* HI(ads) → H(ads) + I(ads) on Ru(0001) with 5.9 I atoms per nm² preadsorbed, surface cell area 1.02 nm²: harmonic transition-state theory on optB88-vdW//rev-vdW-DF2 (remark: the same calculation in rev-vdW-DF2 missed its lab check on clean surfaces' barriers; the saddle is mainly another motion than the bond's breaking) log10 of the forward rate coefficient in s⁻¹ at 200 °C 11.2, log10 of the forward rate coefficient in s⁻¹ at 300 °C 11.6, log10 of the forward rate coefficient in s⁻¹ at 400 °C 11.8, log₁₀(k_−1/s⁻¹), reverse step, per site with θ = 1 for each reacting adsorbate, T = 300 °C 2.4